Computed values

We ran TM on Au₂Se₂BrCl in P1 (remark: doubtful: it includes the strain energy of another functional's geometry) and found that its mixing energy relative to AuSeCl and AuSeBr in the P1̄ structure is 0.248 meV per atom.